Calculated properties

According to r2SCAN, NbV2Rh3 [P4/mmm] has a Curie–Weiss temperature of 113 K.

At the r2SCAN level, Y2Mn3Al [No. 166] shows a Curie–Weiss temperature of -779 K.

According to r2SCAN, Rh3Pt5 [No. 65] has a Curie–Weiss temperature of 265 K.

At the r2SCAN level, 6H-perovskite Ba3InIr2O9 shows a Curie–Weiss temperature of 25 K, a maximum magnon propagation speed of 10 km s⁻¹ and a lowest magnon velocity of 7.9 km s⁻¹.

According to r2SCAN, KCr3O5 [No. 12] has a Curie–Weiss temperature of -266 K.

According to r2SCAN, Mn3GeO6 [No. 146] has a Curie–Weiss temperature of -266 K.

At the r2SCAN level, Zr2FeSb [P21/m] shows a Curie–Weiss temperature of -66 K.

At the r2SCAN level, RuBr2Cl [No. 38] shows a Curie–Weiss temperature of 23 K.

According to r2SCAN+U, EuInBr3 [No. 63] has a Curie–Weiss temperature of 2.0 K.

According to r2SCAN, Mg2Co2Si [No. 127] (remark: The state that began with all its spins parallel has moments of quite other sizes, and lies 15 meV per spin above this order in r2SCAN, which is far more than in the model. So its spins don't follow the model, and none of these values can be relied on) has a Curie–Weiss temperature of 713 K.

According to r2SCAN, Sr3Y2BiCu3FeO12 [Amm2] has a Curie–Weiss temperature of 11 K.

According to r2SCAN, RbFe2Cl8 [No. 12] has a Curie–Weiss temperature of 126 K.

According to r2SCAN, Ba6Fe8S15 [No. 87] has a Curie–Weiss temperature of -176 K.

According to r2SCAN, TiVBi [No. 139] (remark: The state that began with all its spins parallel has lost its moments, and lies 58 meV per spin above this order in r2SCAN+rVV10, which is far more than parallel spins do in the model. So its spins don't follow the model, and none of these values can be relied on) has a Curie–Weiss temperature of 933 K.

At the r2SCAN level, RuIrO4 [Cmmm] shows a Curie–Weiss temperature of 130 K.

At the r2SCAN level, PdIr2F9 [No. 150] shows a Curie–Weiss temperature of 48 K, a magnon stiffness of 71 meV Å² and an exchange stiffness A of 0.53 pJ/m.

According to r2SCAN, Sc3Zr2Zn [No. 123] (remark: The state that began with all its spins parallel has lost its moments, and lies 5.1 meV per spin above this order in r2SCAN, which is far less than parallel spins do in the model. So its spins don't follow the model, and none of these values can be relied on) has a Curie–Weiss temperature of -54 K, a maximum magnon propagation speed of 78 km s⁻¹ and a lowest magnon velocity of 50 km s⁻¹.

At the r2SCAN level, HfTi2Al2 [No. 127] (remark: The state that began with all its spins parallel has lost its moments, and lies 38 meV per spin above this order in r2SCAN, which is far less than parallel spins do in the model. So its spins don't follow the model, and none of these values can be relied on) shows a Curie–Weiss temperature of -308 K.

According to r2SCAN, Nb2VFe [No. 123] has a Curie–Weiss temperature of 409 K.

According to r2SCAN, CoBr3 [C2/m] has a Curie–Weiss temperature of 105 K.

According to r2SCAN, CrRh2 [No. 63] has a Curie–Weiss temperature of -609 K.

At the r2SCAN level, Zr4Co3Rh [No. 6] shows a Curie–Weiss temperature of -150 K and an energy width of the spin-wave spectrum of 174 meV.

At the r2SCAN level, Sr2MnFeO6 [No. 225] shows a Curie–Weiss temperature of 257 K.

At the r2SCAN level, PdRuO4 [No. 65] shows a Curie–Weiss temperature of -190 K.

According to r2SCAN, LaMn4Si2 [Cmmm] has a Curie–Weiss temperature of -2060 K.

According to r2SCAN, Ba3GdFe2O9 [No. 156] has a Curie–Weiss temperature of -38 K.

According to r2SCAN, brownmillerite Ca2Cr2O5 has a Curie–Weiss temperature of -105 K.

At the r2SCAN level, NbCoIrZn [No. 216] shows a Curie–Weiss temperature of 119 K.

At the r2SCAN+U level, Eu3Al2As4 [No. 15] shows a Curie–Weiss temperature of 16 K.

At the r2SCAN level, Zr4Co3Si [No. 6] shows a Curie–Weiss temperature of -330 K.

According to r2SCAN, Ti3Pd2Cu [No. 65] has a Curie–Weiss temperature of 231 K.

According to r2SCAN, Ta3V3Pt2 [No. 155] has a Curie–Weiss temperature of 49 K.